First-principles data

MACE-MPA-0 (machine-learned potential) run on CsAg3O2 in P-3m1 finished: volume = 27.5 Å³/atom